DFT results

Calculations on orthorhombic B2C6Ca [Fmm2, No. 42] with DFT-HSE06 yield a calculated E_g^dir of 1.02 eV.
Calculations on orthorhombic cesium lead arsenide (Cs2PbAs2) [Ibam, No. 72] with DFT-HSE06 yield a calculated E_g^dir of 1.50 eV.
Calculations on monoclinic potassium copper fluoride (KCuF4) [P2_1/m, No. 11] with DFT-r2SCAN yield a calculated E_g^dir of 1.22 eV.
With r2SCAN+U, we obtain for monoclinic potassium iron oxide (K2FeO3) [P2_1/c, No. 14] a calculated E_g^dir of 1.57 eV.
With r2SCAN+U, we obtain for triclinic copper titanium fluoride (Cu2TiF8) [P-1, No. 2] a calculated E_g^dir of 1.33 eV.
With DFT-HSE06, we obtain for monoclinic scandium indium sulfide (ScInS3) [C2/m, No. 12] a calculated E_g^dir of 2.14 eV.
With DFT-HSE06, we obtain for monoclinic potassium vanadium oxide (K4V2O7) [C2/m, No. 12] a calculated E_g^dir of 5.16 eV.
With DFT-HSE06, we obtain for monoclinic potassium beryllium hydride (K2Be5H12) [C2, No. 5] a calculated E_g^dir of 4.64 eV.
Calculations on BiBO3 [Pna21] with DFT-HSE06 yield a calculated E_g^dir of 4.25 eV.
Calculations on monoclinic AgI2O6 [P2_1, No. 4] with r2SCAN+rVV10 yield a calculated E_g^dir of 0.69 eV.
Calculations on orthorhombic GdLuO2Te [Cmce, No. 64] with DFT-r2SCAN yield a calculated E_g^dir of 1.77 eV.
With r2SCAN+rVV10, we obtain for orthorhombic Ba3O9Zr2 [Cmce, No. 64] a calculated E_g^dir of 3.49 eV.